Simulation summary

tetragonal Y2CoIr3P4 (space group P-4m2, #115) was studied in r2SCAN, where its shortest Ir–P bond length equals 2.32 angstrom, its shortest Co–P bond length equals 2.39 angstrom and its shortest Y–P bond length equals 3.07 angstrom.
orthorhombic MnPa2S6 (space group Pnnm, #58) was studied in r²SCAN+rVV10, where its shortest Mn–S bond length equals 2.53 angstrom and its shortest Pa–S bond length equals 2.64 angstrom.
monoclinic Na5GeP3 (space group P21/c, #14) was studied in r2SCAN, where its shortest Ge–P bond length equals 2.33 angstrom and its shortest Na–P bond length equals 2.85 angstrom.
monoclinic Co5CuGa6 (space group P2/m, #10) was studied in r2SCAN, where its shortest Co–Ga bond length equals 2.45 angstrom and its shortest Cu–Ga bond length equals 2.52 angstrom.
Within r2SCAN, Pd2AuZn2 (space group P4/mbm) is found to have a shortest Pd–Zn bond length of 2.54 angstrom and a shortest Au–Zn bond length of 2.77 angstrom.
Within r2SCAN, orthorhombic TaVW6 (space group Cmmm, #65) is found to have a shortest V–W bond length of 2.72 angstrom, a NN W–W separation of 2.72 angstrom and a shortest Ta–W bond length of 2.74 angstrom.
hexagonal Sc5MgIn3 (space group P63/mcm, #193) was studied in r2SCAN, where its shortest Sc–In bond length equals 2.91 angstrom, its NN Mg–Mg separation equals 3.11 angstrom and its NN Sc–Sc separation equals 3.11 angstrom.
Within r²SCAN+rVV10, monoclinic C6H5CuN4O2S (space group P21/c, #14) is found to have a shortest N–H bond length of 1.01 angstrom, a shortest C–H bond length of 1.08 angstrom, a shortest C–N bond length of 1.17 angstrom, a shortest O–N bond length of 1.23 angstrom, a NN C–C separation of 1.37 angstrom and a shortest C–S bond length of 1.64 angstrom.
Within r2SCAN, SrPtAl2 (space group Cmcm) is found to have a shortest Pt–Al bond length of 2.55 angstrom and a shortest Sr–Pt bond length of 3.10 angstrom.
Within r2SCAN, CrCoAs2 (space group Pmn21) is found to have a shortest Co–As bond length of 2.44 angstrom and a shortest Cr–As bond length of 2.44 angstrom.
Within r²SCAN+rVV10, C34H24F6MnN4O8 (space group P-1) is found to have a shortest Mn–O bond length of 2.11 angstrom.
monoclinic Zr2Nb3Ge4 (space group P21/c, #14) was studied in r2SCAN, where its NN Ge–Ge separation equals 2.56 angstrom, its shortest Nb–Ge bond length equals 2.58 angstrom and its shortest Zr–Ge bond length equals 2.78 angstrom.
Within r2SCAN, trigonal Ba2YSn2F11 (space group P32, #145) is found to have a shortest Sn–F bond length of 2.07 angstrom, a shortest Y–F bond length of 2.16 angstrom and a shortest Ba–F bond length of 2.58 angstrom.
Within r2SCAN, monoclinic Ce2YRu2 (space group C2/c, #15) is found to have a shortest Ce–Ru bond length of 2.30 angstrom and a shortest Y–Ru bond length of 3.02 angstrom.
Within r2SCAN, tetragonal MoPt6Zn (space group P4/mmm, #123) is found to have a NN Pt–Pt separation of 2.73 angstrom, a shortest Mo–Pt bond length of 2.74 angstrom and a shortest Pt–Zn bond length of 2.77 angstrom.
Within r2SCAN, tetragonal CeCm4O10 (space group I4/mmm, #139) is found to have a nearest-neighbour distance d(Cm–O) of 2.34 angstrom and a shortest Ce–O bond length of 2.35 angstrom.